DFT results

Formula & Symmetry & System & Functional & Remark & Result & observed \\
\hline
Ni2PAs & C2/m & at 2 gigapascals & MACE-MPA-0 (machine-learned potential) & - & volume per atom 13 Å³/atom & - \\
iron(II) sulfide (FeS) & P63/mmc & - & PBEsol & - & average DOS within approximately ±0.2 eV of the Fermi level 0.994 states/eV per atom; ⟨vF⟩ 2.704 10⁵ m/s & - \\
BaPbSn2O6 & Pmm2 & - & MACE-MPA-0 (machine-learned potential) & without LO-TO splitting & maximum zone-center phonon frequency (no LO-TO splitting) 622 cm^-1 & - \\
gallium nitride (GaN) & - & - & PBEsol & - & K0 189 GPa & bulk modulus = 187 GPa (wurtzite, high-pressure X-ray diffraction) \\
CoNi2Ag3 & Cm & - & PET-OMat-S (machine-learned potential) & - & lowest zone-center optical phonon frequency (negative if imaginary) 72.43 cm^-1 & - \\
chromium (Cr) & Im-3m & - & PBEsol & - & K0 284 GPa & bulk modulus = 160 GPa (bcc) \\
gallium niobate (GaNbO4) & Cmmm & ε_biax = +1.5% in the (001) plane & PBE & without LO-TO splitting & maximum zone-center phonon frequency (no LO-TO splitting) 742 cm^-1 & - \\
HfTi2VO8 & Pmmm & +5.4% shear strain between [010] and [001] & r2SCAN & - & magnetic moment per atom 0.1 μB/atom & - \\
SnHfSi2O8 & Pmmm & fixed SnGeSi2O8 cell & PBE & - & nearest-neighbor distance averaged over all atoms 1.846 angstrom; mean Hf-site bond distance (CN = 6) 1.986 angstrom & - \\
scandium aluminate (ScAlO3) & R3m & - & rev-vdW-DF2 & - & electron effective mass 1.60 m₀ & - \\
MgCdHgSe3 & P3m1 & (11-20) in-plane biaxial strain of +1.6%, no out-of-plane cell relaxation & MACE-MPA-0 (machine-learned potential) & - & E_strain 4.170 meV per atom; half-trace of the in-plane stress tensor (compression negative) 1.374 GPa & - \\
rutile molybdenum dioxide & P42/mnm & - & PBE+D3(BJ)-ATM & - & magnetic moment per atom 0.7 μB/atom & - \\